{"formula": "step in which adsorbed CH2CH(CH)O and adsorbed O react to give adsorbed CHCH(CH)O and adsorbed OH on Ir(100)", "xc": "harmonic transition-state theory on r²SCAN+rVV10//rev-vdW-DF2", "remark": "the same calculation in rev-vdW-DF2 missed its lab check on barriers", "log10 k_fwd (s⁻¹ per site, unit coverages) at 200 °C": 1.7, "log10 k_fwd (s⁻¹ per site, unit coverages) at 300 °C": 3.7, "log10 k_fwd (s⁻¹ per site, unit coverages) at 400 °C": 5.1, "log10 of the site-normalized backward rate constant in s⁻¹ at unit coverages, 300 °C": 2.6}
{"formula": "the reaction CO* → C* + O* on Ru(0001) precovered with 11.8 F per nm²", "case": "1.02 nm² cell", "xc": "harmonic transition-state theory on r²SCAN+rVV10//rev-vdW-DF2", "remark": "the same calculation in rev-vdW-DF2 missed its lab check on clean surfaces' barriers; the barrier may be far too high, as the path may not begin at the reactant's lowest pose", "decadic logarithm of the forward rate coefficient in s⁻¹ at 200 °C": -27.8, "decadic logarithm of the forward rate coefficient in s⁻¹ at 300 °C": -20.9, "decadic logarithm of the forward rate coefficient in s⁻¹ at 400 °C": -16.0, "log10 of the site-normalized backward rate constant in s⁻¹ at unit coverages, 300 °C": -5.7, "log₁₀ of the reaction probability per gas-surface collision at 300 °C, without blocking by the layer": -24.3}
{"formula": "MoO2I* → MoOI* + O* on Mo(111)", "xc": "harmonic transition-state theory on optB88-vdW//rev-vdW-DF2", "remark": "the same calculation in rev-vdW-DF2 missed its lab check on barriers; a pose with a barely broken bond is lower", "decadic logarithm of the forward rate coefficient in s⁻¹ at 200 °C": 6.1, "decadic logarithm of the forward rate coefficient in s⁻¹ at 300 °C": 7.4, "decadic logarithm of the forward rate coefficient in s⁻¹ at 400 °C": 8.2}
{"formula": "the reaction CH3OH* + Cl* → CH3O* + HCl* on Rh(100)", "xc": "harmonic transition-state theory on RPBE//rev-vdW-DF2", "remark": "freeing the products takes more than this barrier; the path's real top is probably higher; only an estimate, as no saddle converged; a reactant or product has no intact minimum", "log10 k_fwd (s⁻¹ per site, unit coverages) at 200 °C": 2.2, "log10 k_fwd (s⁻¹ per site, unit coverages) at 300 °C": 4.3, "log10 k_fwd (s⁻¹ per site, unit coverages) at 400 °C": 5.7}
{"formula": "the reaction Hf(HF)(NH)F3* → Hf(NH)F3* + HF* on Hf/N-terminated HfN(100)", "xc": "harmonic transition-state theory on r²SCAN+rVV10//rev-vdW-DF2", "remark": "the same calculation in rev-vdW-DF2 missed its lab check on barriers; freeing the products takes more than this barrier; a reactant or product has no intact minimum", "decadic logarithm of the forward rate coefficient in s⁻¹ at 200 °C": 8.0, "decadic logarithm of the forward rate coefficient in s⁻¹ at 300 °C": 8.8, "decadic logarithm of the forward rate coefficient in s⁻¹ at 400 °C": 9.5}